Simulation summary

rev-vdW-DF2 gives the surface reaction CH3CHNCH3* → CH3CNCH3* + H* on the Si-terminated IrSi(011) surface (axes b < a < c) (remark: not checked against measurements) a surface reaction energy ΔE, each adsorbate in its own cell of -0.36 eV.
RPBE//rev-vdW-DF2 gives the surface reaction cyclo[CH2CH2CHCHCH](ads) → CpH(ads) + H(ads) on Pt(111) (remark: not checked against measurements) a surface reaction energy ΔE, each adsorbate in its own cell of 0.01 eV.